Simulation summary

* TaNb7Mn16Sn8 in F-43m, (311) surface: r2SCAN meta-GGA surface energy 1.4 J/m²
* Co1 Fe10 Mg4 O20 in C2/c, no. 15: r2SCAN+U bulk modulus 186 GPa